{"formula": "thortveitite-type Sc2Ge2O7", "sg": "C2/m", "case": "P substituting for Ge, 1 in 6", "xc": "r2SCAN", "total magnetic moment per cell [Bohr magnetons]": 1, "maximum site-projected spin moment [Bohr magnetons]": 0.192}